Compound & Symmetry & Method & Electron effective mass [mₑ] \\
\hline
SrAl2HfO6 & I-42m & r²SCAN & 1.11 \\